First-principles data

alpha-anhydrous magnesium sulfate, (001) in-plane biaxial strain of -1.5%
functional: r2SCAN
largest Mg–ligand distance in the first coordination shell: 2.121 Å
strain along the (001) plane normal: 1.182 %

MgGeO3 (magnesium metagermanate) (C2/m, monoclinic), (001) in-plane biaxial strain of +2%
functional: PBEsol
largest Mg–ligand distance in the first coordination shell: 2.201 Å
strain along the (001) plane normal: -0.779 %

karrooite (magnesium dititanate)
functional: PBE
largest Mg–ligand distance in the first coordination shell: 2.226 Å

high-temperature clinoenstatite (MgSiO3) (C2/c), +3% biaxial strain in the (001) plane
functional: r2SCAN
largest Mg–ligand distance in the first coordination shell: 2.398 Å
strain along the (001) plane normal: -1.717 %